Simulation summary

According to DD-PBE0 on HSE06 geometries, the Al_Ga-Ca_Ga associate in β-gallium oxide (charge 0, spin 1/2, on the Ga site with 6 O at a mean 2.00 Å and the Ga site with 6 O at a mean 2.00 Å, about C1 symmetry, nucleus: Ca with 6 O at 2.14 to 2.32 Å, part of the defect, 2.32 Å from the atom with the most spin) (remark: the isotropic part lacks core polarization) has a ⁴³Ca Fermi contact coupling of 2.75 MHz and an anisotropic ⁴³Ca hyperfine constant b (A∥ = a + 2b) of -0.17 MHz.
According to DFT-HSE06, the Ca_Zr-N_O associate in monoclinic zirconia (charge +2, spin 1/2, on the O site with 3 Zr at a mean 2.09 Å, about C1 symmetry, nucleus: Ca with 6 O at 2.17 to 2.37 Å and 1 N at 2.94 Å, part of the defect, 2.94 Å from the atom with the most spin) (remark: the isotropic part lacks core polarization) has a ⁴³Ca Fermi contact coupling of 0.49 MHz and an anisotropic ⁴³Ca hyperfine constant b (A∥ = a + 2b) of -0.17 MHz.
According to PBEsol on HSE06 geometries, the Ca_Al-N_O associate in α-alumina (charge -1, spin 1/2, about C1 symmetry, nucleus: Ca with 5 O at 2.07 to 2.29 Å and 1 N at 2.31 Å, part of the defect, 2.31 Å from the atom with the most spin) (remark: the isotropic part lacks core polarization) has a ⁴³Ca Fermi contact coupling of -13.0 MHz and an anisotropic ⁴³Ca hyperfine constant b (A∥ = a + 2b) of -4.84 MHz.
At the DFT-HSE06 level, Ca on Hf's site next to Sn on Hf's site in monoclinic HfO2 in P21/c (charge -1, spin 1/2, about C1 symmetry, nucleus: Ca with 7 O at 2.19 to 2.44 Å, part of the defect, 2.44 Å from the atom with the most spin) (remark: this charge is never the stable one; the isotropic part lacks core polarization) shows a ⁴³Ca Fermi contact coupling of -6.09 MHz and an anisotropic ⁴³Ca hyperfine constant b (A∥ = a + 2b) of -1.50 MHz.
At the DD-PBE0 on HSE06 geometries level, Ca on Sn's site in rutile SnO2 in P42/mnm (charge +1, spin 3/2, about Cs symmetry, nucleus: Ca with 6 O at 2.16 to 2.36 Å, part of the defect, 2.29 Å from the atom with the most spin) (remark: the ground state is unsure; the isotropic part lacks core polarization) shows a ⁴³Ca Fermi contact coupling of 2.91 MHz and an anisotropic ⁴³Ca hyperfine constant b (A∥ = a + 2b) of -0.09 MHz.